Simulation summary

scalar-relativistic PBE0 gives the He + Br system (two neutral atoms in free space) (zero of energy at infinitely separated atoms, lowest electronic state obtained) (remark: not checked against measurements) a V(r = 2.2 Å) of 0.234 eV, a V(r = 2.4 Å) of 0.106 eV, a V(r = 2.6 Å) of 0.044 eV and a V(r = 2.8 Å) of 0.016 eV.
scalar-relativistic LDA gives an isolated pair of neutral Ti and Te atoms (lowest electronic state found, relative to the separate atoms) (remark: not checked against measurements) a V(r = 0.6 Å) of 1051.6 eV, a V(r = 0.7 Å) of 613.5 eV, a V(r = 0.8 Å) of 383.4 eV, a V(r = 0.9 Å) of 252.0 eV, a V(r = 1 Å) of 168.6 eV and a V(r = 1.1 Å) of 112.6 eV.
scalar-relativistic PBE0 predicts that an isolated pair of neutral Zn and Kr atoms (lowest electronic state found, relative to the separate atoms) (remark: not checked against measurements) has a V(r = 0.25 Å) of 10944.1 eV, a V(r = 0.3 Å) of 7141.8 eV, a V(r = 0.35 Å) of 4736.4 eV, a V(r = 0.4 Å) of 3294.9 eV, a V(r = 0.45 Å) of 2368.4 eV and a V(r = 0.5 Å) of 1724.7 eV.
scalar-relativistic Hartree-Fock predicts that the V + Zn system (two neutral atoms in free space) (zero of energy at infinitely separated atoms, lowest electronic state obtained) (remark: not checked against measurements) has a V(r = 0.25 Å) of 7527.7 eV, a V(r = 0.3 Å) of 4864.6 eV, a V(r = 0.35 Å) of 3322.7 eV, a V(r = 0.4 Å) of 2371.2 eV, a V(r = 0.45 Å) of 1662.9 eV and a V(r = 0.5 Å) of 1167.9 eV.
scalar-relativistic Hartree-Fock predicts that the Rh + Hg system (two neutral atoms in free space) (zero of energy at infinitely separated atoms, lowest electronic state obtained) (remark: not checked against measurements) has a V(r = 2.6 Å) of 0.335 eV.
scalar-relativistic PBE0 predicts that the N + Nb system (two neutral atoms in free space) (zero of energy at infinitely separated atoms, lowest electronic state obtained) (remark: not checked against measurements) has a V(r = 1 Å) of 32.32 eV, a V(r = 1.1 Å) of 15.39 eV, a V(r = 1.2 Å) of 5.457 eV, a V(r = 1.3 Å) of -0.346 eV, a V(r = 1.4 Å) of -3.619 eV and a V(r = 1.5 Å) of -5.274 eV.
scalar-relativistic PBE0 gives the He + Re system (two neutral atoms in free space) (zero of energy at infinitely separated atoms, lowest electronic state obtained) (remark: not checked against measurements; lacks spin-orbit coupling, which matters here) a V(r = 1.2 Å) of 8.417 eV, a V(r = 1.3 Å) of 5.695 eV, a V(r = 1.4 Å) of 4.125 eV, a V(r = 1.5 Å) of 3.262 eV, a V(r = 1.6 Å) of 2.404 eV and a V(r = 1.8 Å) of 1.408 eV.
scalar-relativistic r²SCAN predicts that an isolated pair of neutral In and Ba atoms (lowest electronic state found, relative to the separate atoms) (remark: not checked against measurements) has a V(r = 1.4 Å) of 63.10 eV, a V(r = 1.5 Å) of 44.37 eV, a V(r = 1.6 Å) of 31.30 eV, a V(r = 1.8 Å) of 15.51 eV, a V(r = 2 Å) of 7.497 eV and a V(r = 2.2 Å) of 3.385 eV.